## Ba₂RhAgIn₆ (P3̄m1)
r2SCAN results
imaginary part of the interband dielectric function at 3 eV: 12
imaginary part of the interband dielectric function at 5 eV: 4.4